First-principles data

gas-phase reaction Mn(CF3)(CO)5 → Mn(CF3)(CO)4 + CO; r2SCAN-D4//PBE0-D3(BJ) (remark: this method missed its lab check); bond dissociation enthalpy at 298 K: 161.5 kJ/mol
gas-phase reaction YCl2(OEt) → YCl2 + OEt; ωB97M-V//PBE0-D3(BJ) (remark: not checked against measurements); bond dissociation enthalpy at 298 K: 490.2 kJ/mol; Gibbs energy of reaction at 298 K and 1 bar: 440 kJ/mol; Gibbs energy of reaction at 500 K and 1 bar: 404 kJ/mol; Gibbs energy of reaction at 700 K and 1 bar: 367 kJ/mol
gas-phase reaction SiMe3Et → SiMe2Et + Me; ωB97M(2)//PBE0-D3(BJ); bond dissociation enthalpy at 298 K: 392.6 kJ/mol
gas-phase reaction HfH(NMe2)3 → Hf(NMe2)3 + H; r2SCAN-D4//PBE0-D3(BJ) (remark: not checked against measurements); bond dissociation enthalpy at 298 K: 334.7 kJ/mol
gas-phase reaction TaCl2(NMe2)3 → TaCl2(NMe2)2 + NMe2; ωB97M-V//PBE0-D3(BJ) (remark: not checked against measurements); bond dissociation enthalpy at 298 K: 277.6 kJ/mol; Gibbs energy of reaction at 298 K and 1 bar: 220 kJ/mol; Gibbs energy of reaction at 500 K and 1 bar: 182 kJ/mol; Gibbs energy of reaction at 700 K and 1 bar: 145 kJ/mol
gas-phase reaction ZrF4(NMe3) → ZrF4 + NMe3; ωB97M(2)//PBE0-D3(BJ) (remark: not checked against measurements); bond dissociation enthalpy at 298 K: 113.3 kJ/mol
the gas-phase reaction HfCl3(NEtMe) → HfCl3 + NEtMe; PBE0-D3(BJ) (remark: not checked against measurements); bond dissociation enthalpy at 298 K: 389.4 kJ/mol; reaction entropy at 298 K and 1 bar: 182 J/(mol K)
gas-phase reaction ZnMe2(C2H4) → ZnMe2 + C2H4; r2SCAN-D4//PBE0-D3(BJ) (remark: not checked against measurements; a ligand is only loosely held); bond dissociation enthalpy at 298 K: 8.8 kJ/mol
gas-phase reaction Y(iPr)3 → Y(iPr)2 + iPr; ωB97M(2)//PBE0-D3(BJ) (remark: not checked against measurements); bond dissociation enthalpy at 298 K: 246.9 kJ/mol
gas-phase reaction TaF4Cl → TaF4 + Cl; ωB97M(2)//PBE0-D3(BJ); bond dissociation enthalpy at 298 K: 414.5 kJ/mol
gas-phase reaction ZrCl3(acac) → ZrCl2(acac) + Cl, acac: acetylacetonato; r2SCAN-D4//PBE0-D3(BJ) (remark: not checked against measurements); bond dissociation enthalpy at 298 K: 397.6 kJ/mol
gas-phase reaction BiH2(SiH3) → BiH2 + SiH3; r2SCAN-D4//PBE0-D3(BJ) (remark: not checked against measurements); bond dissociation enthalpy at 298 K: 203.5 kJ/mol
gas-phase reaction HfEt4 → HfEt3 + Et; r2SCAN-D4//PBE0-D3(BJ) (remark: not checked against measurements); bond dissociation enthalpy at 298 K: 289.6 kJ/mol
gas-phase reaction TiCl4(thf) → TiCl4 + THF, thf: tetrahydrofuran; CCSD(T)//PBE0-D3(BJ) (remark: not checked against measurements); bond dissociation enthalpy at 298 K: 61.1 kJ/mol
gas-phase reaction SnHCl3 → SnHCl2 + Cl; CCSD(T)//PBE0-D3(BJ); bond dissociation enthalpy at 298 K: 363.0 kJ/mol
the gas-phase reaction PdCl2(PMe3)2 → PdCl2(PMe3) + PMe3; ωB97M-V//PBE0-D3(BJ) (remark: not checked against measurements); bond dissociation enthalpy at 298 K: 171.2 kJ/mol; Gibbs energy of reaction at 298 K and 1 bar: 118 kJ/mol; Gibbs energy of reaction at 500 K and 1 bar: 81 kJ/mol; Gibbs energy of reaction at 700 K and 1 bar: 43 kJ/mol